Calculated properties

Within r2SCAN+rVV10, ZrCp(NMe2)3 adsorbed on bare NiSi(010), in the setting Pnma, whose b is the shortest axis (coverage 0.44 per nm², intact) (remark: the thin slab distorts; the surface is metastable, as it has a lower form) is found to have a closest bonding distance of adsorbate Zr to surface Ni of 3.38 angstrom, a closest bonding distance of adsorbate N to surface Ni of 2.08 angstrom, a closest bonding distance of adsorbate N to surface Si of 1.91 angstrom, a maximum change in Zr–N bond length upon adsorption of 0.237 angstrom, a maximum change in Zr–C bond length upon adsorption of 0.047 angstrom and a maximum change in C–N bond length upon adsorption of 0.032 angstrom.